DFT results

| Compound | Space group | Case | Method | Remark | Result |
|---|---|---|---|---|---|
| orthorhombic Al$_{3}$AsBP$_{3}$ | Pmm2 | +0.75% biaxial strain in the (001) plane | GGA-PBEsol | - | lowest optical phonon at the zone centre (negative if imaginary) 88.42 cm⁻¹ |
| Rb3InH6 | Fm-3m | - | GGA-PBEsol | - | formation energy -0.09 eV per atom |
| orthorhombic Al$_{5}$Nb$_{3}$ | Cmmm | - | MS2 | - | density of states within about 0.2 eV of the Fermi level 0.461 states/eV per atom |
| Pb4SSe2Te | R3m | +3% biaxial strain in the (11-20) plane | r2SCAN meta-GGA | - | lowest optical phonon at the zone centre (negative if imaginary) 30.46 cm⁻¹ |
| HfZrCu2 | P4mm | - | GGA-PBEsol | - | bulk modulus 133 GPa |
| cubic Au$_{7}$Zn | Fm$\bar{3}$m | - | GGA-PBEsol | - | volume 16.7 Å³ per atom |
| tetragonal AlCu$_{4}$GeScTi | P4/mmm | - | GGA-PBEsol | - | volume 13.7 Å³ per atom |
| tetragonal Al$_{2}$CO | P$\bar{4}$m2 | - | MACE-MPA-0 (machine-learned potential) | - | shear modulus (Hill average) 92.72 GPa; Young's modulus (Hill average) 236.1 GPa; elastic constant C11 346.1 GPa; elastic constant C12 89.28 GPa; elastic constant C13 122.2 GPa; elastic constant C33 223.3 GPa |
| Sr2RuGa | R3m | +1.5% biaxial strain in the (0001) plane | r2SCAN meta-GGA | - | lowest optical phonon at the zone centre (negative if imaginary) 71.56 cm⁻¹ |
| monoclinic Hf$_{2}$S$_{5}$SeTi | Cm | - | optB88-vdW | doubtful | mean electron effective mass 0.64 electron masses |
| LuNbSi | P4/nmm | - | GGA-PBEsol | - | formation energy -0.66 eV per atom |
| tetragonal GeSiTa$_{2}$Ti$_{2}$ | P4mm | - | r2SCAN meta-GGA | - | volume 15.8 Å³ per atom |